Within HSE06 on r²SCAN geometries, an In atom (with a share of the trapped electrons; neighbours O at 2.20, 2.28, 2.29 and 2.31 Å; nearest metal Zn at 2.73 Å; 1.7 Å from the defect) at an O vacancy holding one H (charge -1; as H on metal; the missing O was bonded to 3 In and 1 Zn; nearest metals In at 1.7 Å, Zn at 2.0 Å, Zn at 2.2 Å, Zn at 2.7 Å and Zn at 3.0 Å) in a-InZnO (In:Zn = 1:3) (remark: such values missed their lab check, which had only other elements; a learned potential made the glass; it may ionize in a larger cell; metals trap two of the electrons, and in HSE06 such forms are almost never as stable as charge +1) is found to have a quadrupole coupling constant C_Q of ¹¹⁵In of -219 MHz and an asymmetry parameter η of the electric field gradient tensor of 0.53. Within r²SCAN with semicore states, an In atom (bonded to 5 O at 2.06 to 2.25 Å) in a-InGaZnO4 (cooling rate 270 K/ps) (defect-free, quenched sample 5) (remark: such values missed their lab check, which had only other elements; a learned potential made the glass) is found to have a quadrupole coupling constant C_Q of ¹¹⁵In of 225 MHz.